At the hybrid DFT (HSE06) level, RbTeO4F (space group P-1, triclinic) shows a theoretical E_gap of 4.4 eV. At the MACE-MPA-0+D3(BJ) (machine-learned potential) level, Ba2Ca2Hg2AsPBi2 (space group Cm) shows a B_0 of 41 GPa.